Within transition-state theory on rev-vdW-DF2//r2SCAN+rVV10, the reaction HfCp(NMe2)3 → C11H22HfN3* + H* (by C-H scission; HfCp(NMe2)3 = (cyclopentadienyl)tris(dimethylamido)hafnium) at a full inhibitor layer of acetic acid (bound by AcOH → C2H3O2* + ½ H2; 7.6 per nm²) on clean (0001) facet of Ru (1.57 nm² periodic slab, gas held at 10 Pa) (remark: not checked against measurements; from a constrained structure, not a true saddle; the final products' energy is unknown; the inhibitors move aside, over an unknown barrier; with estimated vibrations) is found to have a log10 of net reaction events per site per second at 150 °C, disregarding competing reactions of -55.9, a log10 of net reaction events per site per second at 250 °C, disregarding competing reactions of -46.5 and a log10 of net reaction events per site per second at 350 °C, disregarding competing reactions of -40.2. Within transition-state theory on optB88-vdW//r2SCAN+rVV10, the reaction O-H* + Ru(EtCp)(dmpd) → O-Ru(EtCp)* + Hdmpd (Ru(EtCp)(dmpd) = (2,4-dimethylpentadienyl)(ethylcyclopentadienyl)ruthenium) on methylated amorphous SiO2 (a model of SiOCH), with 2.8 Si-CH3 and 1.4 OH per nm² (1.45 nm² cell, gas at 10 Pa) (remark: r2SCAN+rVV10 missed its lab check on sticking probabilities; one patch of a glass that a learned potential made; the product can fall back, so it assumes a further step that takes 1 s; the saddle may be that of another motion; the slab may have a lower form) is found to have a log10 of net reaction events per site per second at 150 °C, disregarding competing reactions of -4.8, a log10 of net reaction events per site per second at 250 °C, disregarding competing reactions of -3.6, a log10 of net reaction events per site per second at 350 °C, disregarding competing reactions of -2.7 and a log10 of net reaction events per site per second at 450 °C, disregarding competing reactions of -2.4. Within transition-state theory on optB88-vdW//r2SCAN+rVV10, the reaction Ru(tmm)(CO)3 → Ru(tmm)(CO)2* + CO* (Ru(tmm)(CO)3 = tricarbonyl(trimethylenemethane)ruthenium) at a full inhibitor layer of benzotriazole (bound by benzotriazole → C6H4N3* + ½ H2; 4.7 per nm²), less one molecule per cell, on bare Cu(111) (1.48 nm² cell, gas at 10 Pa) (remark: not checked against measurements; the inhibitors move aside, over an unknown barrier; the product can fall back, so it assumes a further step that takes 1 s; with estimated vibrations) is found to have a log10 of net reaction events per site per second at 150 °C, disregarding competing reactions of -34.2, a log10 of net reaction events per site per second at 250 °C, disregarding competing reactions of -30.2 and a log10 of net reaction events per site per second at 350 °C, disregarding competing reactions of -27.4. The reaction MoO2Br2 → MoO2Br* + Br* (with one of the surface's OH pulled off it and onto the Mo) on Cu native-oxide surrogate, Cu$_{2}$O(100) with 5.6 bridging OH per square nanometer (1.43 nm² periodic slab, gas held at 10 Pa) was studied in transition-state theory on optB88-vdW//r2SCAN+rVV10 (remark: r2SCAN+rVV10 missed its lab check on sticking probabilities; an electron probably moves on adsorption; its electronic state is in doubt; the product can fall back, so it assumes a further step that takes 1 s), where its log10 of net reaction events per site per second at 150 °C, disregarding competing reactions equals 4.1, its log10 of net reaction events per site per second at 250 °C, disregarding competing reactions equals 1.7, its log10 of net reaction events per site per second at 350 °C, disregarding competing reactions equals -0.7 and its log10 of net reaction events per site per second at 450 °C, disregarding competing reactions equals -2.5. Within transition-state theory on rev-vdW-DF2//r2SCAN+rVV10, the reaction HfCp(NMe2)3 → Hf(C5H5)(NMe2)2* + NMe2* (HfCp(NMe2)3 = (cyclopentadienyl)tris(dimethylamido)hafnium) at a full inhibitor layer of butyl(dimethylamino)dimethylsilane (bound by SiMe2(nBu)(NMe2) → SiC8H20N* + ½ H2; 2.0 per nm²) on clean (110) facet of W (1.48 nm² periodic slab, gas held at 10 Pa) (remark: not checked against measurements; from a constrained structure, not a true saddle; the final products' energy is unknown; with estimated vibrations) is found to have a log10 of net reaction events per site per second at 150 °C, disregarding competing reactions of -50.6, a log10 of net reaction events per site per second at 250 °C, disregarding competing reactions of -42.3 and a log10 of net reaction events per site per second at 350 °C, disregarding competing reactions of -36.6. Within transition-state theory on rev-vdW-DF2//r2SCAN+rVV10, the reaction O-H* + MoO2Cl2 → O-MoO2Cl* + HCl at a full inhibitor layer of ethanol (bound by EtOH + OH* → C2H5O* + H2O; 4.7 per nm²), less one molecule per cell, on amorphous Ta$_{2}$O$_{5}$ with 4.7×10¹⁴ OH/cm² (1.27 nm² periodic slab, gas held at 10 Pa) (remark: not checked against measurements; from a constrained structure, not a true saddle; one patch of a glass that a learned potential made; the products lie above the transition state; the slab has a lower form; with estimated vibrations) is found to have a log10 of net reaction events per site per second at 250 °C, disregarding competing reactions of 1.7, a log10 of net reaction events per site per second at 400 °C, disregarding competing reactions of 1.5 and a log10 of net reaction events per site per second at 550 °C, disregarding competing reactions of 1.2. The reaction RuCp2 → Ru(C5H5)* + C5H5* (RuCp2 = bis(cyclopentadienyl)ruthenium) on amorphous Al2O3 with 7.2 OH per nm² (1.11 nm² cell, gas at 10 Pa) was studied in transition-state theory on rev-vdW-DF2//r2SCAN+rVV10 (remark: this method missed its lab check on sticking probabilities; a higher saddle may lie on the way; one patch of a glass that a learned potential made; the product can fall back, so it assumes a further step that takes 1 s; the saddle covers only part of the step; the saddle may be that of another motion; the slab has a lower form; with estimated vibrations), where its log10 of net reaction events per site per second at 150 °C, disregarding competing reactions equals -37.8, its log10 of net reaction events per site per second at 250 °C, disregarding competing reactions equals -33.2, its log10 of net reaction events per site per second at 350 °C, disregarding competing reactions equals -30.1 and its log10 of net reaction events per site per second at 450 °C, disregarding competing reactions equals -27.8. The reaction NH2* + ethanedithiol → C2H5S2* + NH3 (ethanedithiol = 1,2-ethanedithiol) on amorphous Si3N4 with 4.3 NH2 and 4.3 NH per nm² (1.16 nm² cell, gas at 10 Pa) was studied in transition-state theory on ωB97M-V//r2SCAN+rVV10 (remark: r2SCAN+rVV10 missed its lab check on sticking probabilities; a higher saddle may lie on the way; its edge-sharing tetrahedra may be unusually reactive; one patch of a glass that a learned potential made; the saddle covers only part of the step; the slab has a lower form), where its log10 of net reaction events per site per second at 150 °C, disregarding competing reactions equals -5.3, its log10 of net reaction events per site per second at 250 °C, disregarding competing reactions equals -4.5, its log10 of net reaction events per site per second at 350 °C, disregarding competing reactions equals -4.0 and its log10 of net reaction events per site per second at 450 °C, disregarding competing reactions equals -3.6. The reaction O-H* + HfI4 → O-HfI3* + HI at a full inhibitor layer of ethanol (bound by EtOH + OH* → C2H5O* + H2O; 5.9 per nm²), less one molecule per cell, on amorphous HfO2 with 6.7 OH per nm² (1.19 nm² cell, gas at 10 Pa) was studied in transition-state theory on r2SCAN+rVV10 (remark: not checked against measurements; a lower path may exist; an unconfirmed saddle; one patch of a glass that a learned potential made; with estimated vibrations), where its log10 of net reaction events per site per second at 150 °C, disregarding competing reactions equals -9.7, its log10 of net reaction events per site per second at 250 °C, disregarding competing reactions equals -8.2 and its log10 of net reaction events per site per second at 350 °C, disregarding competing reactions equals -7.2. Within transition-state theory on HSE06-D3(BJ)//r2SCAN+rVV10, the reaction Hf(NMe2)4 → HfC8H24N4(H)* (in which the surface's O-H bond parts, with what it took from the surface in brackets; Hf(NMe2)4 = tetrakis(dimethylamido)hafnium) on amorphous Si2N2O with 1.7 NH2, 3.4 OH and 3.4 NH per nm² (1.18 nm² cell, gas at 10 Pa) (remark: r2SCAN+rVV10 missed its lab check on sticking probabilities; crowded by its periodic images; from a constrained structure, not a true saddle; its edge-sharing tetrahedra may be unusually reactive; one patch of a glass that a learned potential made; the adsorbed molecule has a nearly broken bond; the product can fall back, so it assumes a further step that takes 1 s; the slab has a lower form; with estimated vibrations) is found to have a log10 of net reaction events per site per second at 150 °C, disregarding competing reactions of -3.4, a log10 of net reaction events per site per second at 250 °C, disregarding competing reactions of -6.8, a log10 of net reaction events per site per second at 350 °C, disregarding competing reactions of -9.2 and a log10 of net reaction events per site per second at 450 °C, disregarding competing reactions of -10.9. Within transition-state theory on optB88-vdW//r2SCAN+rVV10, the reaction O-H* + Ru(tmm)(CO)3 → O-Ru(CO)3(tmm·H)* (Ru(tmm)(CO)3 = tricarbonyl(trimethylenemethane)ruthenium) at a full inhibitor layer of (dimethylamino)trimethylsilane (bound by SiMe3(NMe2) + H* → SiC3H9* + C2H7N; 3.0 per nm²) on hydroxylated monoclinic ZrO2(-111), with 4.5 bridging OH per nm² (1.33 nm² cell, gas at 10 Pa) (remark: not checked against measurements; from a constrained structure, not a true saddle; the final products' energy is unknown; with estimated vibrations) is found to have a log10 of net reaction events per site per second at 150 °C, disregarding competing reactions of -44.6, a log10 of net reaction events per site per second at 250 °C, disregarding competing reactions of -36.2 and a log10 of net reaction events per site per second at 350 °C, disregarding competing reactions of -30.4. Within transition-state theory on rev-vdW-DF2//r2SCAN+rVV10, the reaction Mo(NtBu)2(NMe2)2 → Mo(NtBu)2(NMe2)* + NMe2* (Mo(NtBu)2(NMe2)2 = bis(tert-butylimido)bis(dimethylamido)molybdenum) at a full inhibitor layer of butanethiol (bound by BuSH → C4H9S* + ½ H2; 5.9 per nm²) on clean (110) facet of Mo (1.54 nm² periodic slab, gas held at 10 Pa) (remark: not checked against measurements; a surface atom is drawn up, over an unknown barrier; from a constrained structure, not a true saddle; its electronic state is in doubt; the final products' energy is unknown; the top may be a constrained point on the way into the layer; with estimated vibrations) is found to have a log10 of net reaction events per site per second at 150 °C, disregarding competing reactions of -92.6, a log10 of net reaction events per site per second at 250 °C, disregarding competing reactions of -76.1 and a log10 of net reaction events per site per second at 350 °C, disregarding competing reactions of -64.9. Within transition-state theory on optB88-vdW//r2SCAN+rVV10, the reaction Mo(PhEt)2 → Mo(PhEt)* + PhEt* (Mo(PhEt)2 = bis(ethylbenzene)molybdenum) at a full inhibitor layer of 3-hexyne (bound by hexyne → C6H9* + ½ H2; 2.8 per nm²), less one molecule per cell, on clean TiN(100) (1.78 nm² periodic slab, gas held at 10 Pa) (remark: not checked against measurements; a by-product's leaving isn't counted; a structure isn't fully relaxed; from a constrained structure, not a true saddle; other bonds change too; the inhibitors move aside, over an unknown barrier; with estimated vibrations) is found to have a log10 of net reaction events per site per second at 150 °C, disregarding competing reactions of -7.7, a log10 of net reaction events per site per second at 250 °C, disregarding competing reactions of -6.6 and a log10 of net reaction events per site per second at 350 °C, disregarding competing reactions of -5.8. Within transition-state theory on r2SCAN+rVV10, the reaction MoOF4 → MoF4* + O* (with further changes of bonds) on bare C54-TiSi2(001) (1.57 nm² cell, gas at 10 Pa) (remark: this method missed its lab check on sticking probabilities; a higher saddle may lie on the way; a lower path may exist; a lower, reacted state exists; a structure isn't fully relaxed; other bonds change too; the slab has a lower form; with estimated vibrations) is found to have a log10 of net reaction events per site per second at 150 °C, disregarding competing reactions of 4.3, a log10 of net reaction events per site per second at 250 °C, disregarding competing reactions of 4.2, a log10 of net reaction events per site per second at 350 °C, disregarding competing reactions of 4.2 and a log10 of net reaction events per site per second at 450 °C, disregarding competing reactions of 4.2. The reaction O-H* + MoF6 → O-MoF5* + HF on 4H-SiC(0001), with one OH on each top Si atom (0.98 nm² cell, gas at 10 Pa) was studied in transition-state theory on rev-vdW-DF2//r2SCAN+rVV10 (remark: this method missed its lab check on sticking probabilities; a higher saddle may lie on the way; an electron probably moves on adsorption; on the hexagonally stacked one of this polytype's two terraces), where its log10 of net reaction events per site per second at 150 °C, disregarding competing reactions equals -3.0, its log10 of net reaction events per site per second at 250 °C, disregarding competing reactions equals -2.6, its log10 of net reaction events per site per second at 350 °C, disregarding competing reactions equals -2.3 and its log10 of net reaction events per site per second at 450 °C, disregarding competing reactions equals -2.1.